DFT results

Q: What does HSE06 give for orthorhombic CuMoO4 (space group Cmcm, #63) (+1.6% [100] uniaxial strain)?
A: The largest O–ligand distance in the first coordination shell is 2.005 Å and the strain averaged over the two transverse directions is -0.579 %.